DFT results

When C on O's site next to Hf on Zr's site in monoclinic ZrO2 in P21/c (charge -1, spin 1/2, on the O site with 4 Zr at a mean 2.21 Å, about C1 symmetry, nucleus: Zr with 6 O at 2.05 to 2.31 Å and 1 C at 2.27 Å, 2.27 Å from the atom with the most spin) is calculated with HSE (remark: this charge is never the stable one), the atomic f spin population ρf (PAW sphere) is 0.002 electrons.